{"compound": "bare MgO(100) surface", "system": "N atom (bonded to 3 Si, and to Mg of the surface) of intact adsorbed trisilylamine, surface concentration Γ = 0.71 nm⁻²", "method": "r2SCAN ΔSCF on r2SCAN+rVV10 geometries", "remark": "its lab check passed, but had no case like this; at best metastable, as a reacted form is lower", "N 1s core ionization energy (relative to the vacuum level of the surface with no adsorbate, calibrated using one experimental peak) [eV]": 402.33}
{"compound": "0.5 ML O(3-fold hollow)/Mo(110)-(2×1)", "system": "N atom (in C6H18N3Ti; bonded to 2 C and Ti, and to Mo of the surface) of the adsorbed product of the step Ti(NMe2)4 → Ti(NMe2)3* + NMe2*, surface concentration Γ = 0.89 nm⁻²", "method": "r2SCAN ΔSCF on r2SCAN+rVV10 geometries", "remark": "its lab check passed, but had no case like this; the product may have lower forms", "EB(N 1s) (EF = 0, calibrated to one experimental line) [eV]": 398.16}
{"compound": "OH-terminated amorphous HfO2 (6.7 OH nm⁻²)", "system": "N atom (bonded to 2 H and N; accepting an H bond from O, donating an H bond to O) of intact adsorbed N2H4, surface concentration Γ = 0.84 nm⁻²", "method": "HSE06 ΔSCF on r2SCAN+rVV10 geometries", "remark": "its lab check passed, but had no case like this; one small patch, and a learned potential made the glass", "N 1s core ionization energy (relative to the vacuum level of the surface with no adsorbate, calibrated using one experimental peak) [eV]": 405.52}
{"compound": "clean C54-TiSi2(001)", "system": "N atom (bonded to 2 C and Hf; one of 2 alike) of intact adsorbed Hf(NMe2)4, surface concentration Γ = 0.64 nm⁻²", "method": "RPBE ΔSCF on r2SCAN+rVV10 geometries", "remark": "its lab check passed, but had no case like this; the thin slab distorts; the surface is metastable, as it has a lower form", "EB(N 1s) (EF = 0, calibrated to one experimental line) [eV]": 398.22}